First-principles data

Formula; Space group; Functional; Result
monoclinic Cu3RbS2; C2/m, No. 12; r2SCAN meta-GGA; "ω_max 325 1/cm; mean vibrational frequency 146 1/cm; Debye temperature ΘD based on the mean phonon frequency ⟨ω⟩ 281 K; largest gap in the phonon spectrum 30 1/cm; phonon zero-point energy EZP 27.2 meV per atom; cv at 298 K 0.416 J/(g K)"
MgWO4; Pbcn; r2SCAN meta-GGA; "ω_max 946 1/cm; mean vibrational frequency 405 1/cm; Debye temperature ΘD based on the mean phonon frequency ⟨ω⟩ 776 K; largest gap in the phonon spectrum 99 1/cm; phonon zero-point energy EZP 75.2 meV per atom; cv at 298 K 0.398 J/(g K)"
Ba2AuScO4; P4/mmm; r2SCAN meta-GGA; "ω_max 735 1/cm; zone-center wavenumber νLO of the highest longitudinal mode 681 1/cm; mean vibrational frequency 252 1/cm; Debye temperature ΘD based on the mean phonon frequency ⟨ω⟩ 483 K; largest gap in the phonon spectrum 42 1/cm; phonon zero-point energy EZP 46.9 meV per atom"
orthorhombic TiHf3Ba4O12; Amm2, No. 38; r2SCAN meta-GGA; "ω_max 818 1/cm; mean vibrational frequency 290 1/cm; Debye temperature ΘD based on the mean phonon frequency ⟨ω⟩ 557 K; largest gap in the phonon spectrum 65 1/cm; phonon zero-point energy EZP 54.0 meV per atom; cv at 298 K 0.311 J/(g K)"